C2H12N6O8S2Zn in No. 122 by r2SCAN+rVV10 -> electron band mass 0.63 m_e
BaCuNiF7 in No. 5 by r2SCAN+U -> electron band mass 13.00 m_e